DFT results

According to r²SCAN+D4, PtB (R-3m) has a mass density of 14.84 g/cm^3, an energy relative to competing phases of 14 meV/atom and a DOS at E$_{F}$ of 0.17 per eV per atom. Experiment gives PtB (hexagonal, P63/mmc) a density of 17.25 g/cm³ (theoretical density from lattice).
According to r²SCAN+U, Pb$_{3}$CrO$_{6}$ (P2$_{1}$/m) has a mass density of 7.46 g/cm^3 and an energy relative to competing phases of 21 meV/atom.
At the r²SCAN level, HfZr$_{2}$Si$_{2}$ (P4/mbm) shows a mass density of 7.50 g/cm^3, an energy relative to competing phases of -9 meV/atom, an atomisation energy per atom of 6.34 eV atom⁻¹ and a DOS at E$_{F}$ of 0.72 per eV per atom.
At the r²SCAN level, NiPtGe$_{2}$ (P2$_{1}$/m) shows a mass density of 11.11 g/cm^3, an energy relative to competing phases of -11 meV/atom, an atomisation energy per atom of 4.90 eV atom⁻¹ and a DOS at E$_{F}$ of 0.38 per eV per atom.
At the r²SCAN level, ScZr2N3 (Immm) shows a mass density of 6.31 g/cm^3, an energy relative to competing phases of 2 meV/atom, an atomisation energy per atom of 7.01 eV atom⁻¹ and a DOS at E$_{F}$ of 0.26 per eV per atom.
At the r²SCAN+rVV10 level, Tl$_{2}$Sc$_{3}$Te$_{6}$ (C2/m) shows a mass density of 6.07 g/cm^3, an energy relative to competing phases of 30 meV/atom, an atomisation energy per atom of 4.00 eV atom⁻¹ and a DOS at E$_{F}$ of 0.28 per eV per atom.
At the r²SCAN level, Tl$_{3}$AsSe$_{4}$ (Pnma) shows a mass density of 6.69 g/cm^3, an energy relative to competing phases of -13 meV/atom and an atomisation energy per atom of 2.76 eV atom⁻¹.
At the r²SCAN level, C15 YCo$_{2}$ shows a mass density of 7.44 g/cm^3, an energy relative to competing phases of 51 meV/atom, an atomisation energy per atom of 4.61 eV atom⁻¹ and a DOS at E$_{F}$ of 1.05 per eV per atom.
According to r²SCAN, NiVTe$_{2}$ (P-3m1) has a mass density of 7.14 g/cm^3, an energy relative to competing phases of 117 meV/atom, an atomisation energy per atom of 3.77 eV atom⁻¹ and a DOS at E$_{F}$ of 0.26 per eV per atom.
According to r²SCAN+rVV10, Hf$_{2}$InP (P6$_{3}$/mmc) has a mass density of 10.26 g/cm^3, an energy relative to competing phases of 26 meV/atom, an atomisation energy per atom of 5.77 eV atom⁻¹ and a DOS at E$_{F}$ of 0.29 per eV per atom.
At the r²SCAN+rVV10 level, BaPtAs2 (Cmcm) shows a mass density of 8.65 g/cm^3, an energy relative to competing phases of 13 meV/atom, an atomisation energy per atom of 4.60 eV atom⁻¹ and a DOS at E$_{F}$ of 0.31 per eV per atom.
At the r²SCAN level, ScAsS (Pnma) shows a mass density of 4.62 g/cm^3, an energy relative to competing phases of 55 meV/atom, an atomisation energy per atom of 4.80 eV atom⁻¹ and a DOS at E$_{F}$ of 0.01 per eV per atom.
According to r²SCAN, CrP (Pnma) has a mass density of 4.94 g/cm^3, an energy relative to competing phases of -106 meV/atom, an atomisation energy per atom of 4.01 eV atom⁻¹ and a DOS at E$_{F}$ of 0.21 per eV per atom. As measured, it has a density of 5.5 g/cm³ (single crystal, 300 K, electrolytic crystals, specific gravity).
According to r²SCAN, Hf$_{3}$CoGe$_{3}$ (C2/m) has a mass density of 11.43 g/cm^3, an energy relative to competing phases of 4 meV/atom, an atomisation energy per atom of 5.73 eV atom⁻¹ and a DOS at E$_{F}$ of 0.39 per eV per atom.
According to r²SCAN+rVV10, teepleite (Na$_{2}$[B(OH)$_{4}$]Cl) has a mass density of 2.17 g/cm^3, an energy relative to competing phases of -4 meV/atom and an atomisation energy per atom of 4.29 eV atom⁻¹. Experiment gives Na2[B(OH)4]Cl (P4/nmm) a density of 2.07 g/cm³ (teepleite).
At the HSE level, Dy2Te4O11 (C2/c) shows a mass density of 6.74 g/cm^3 and an energy relative to competing phases of -3 meV/atom.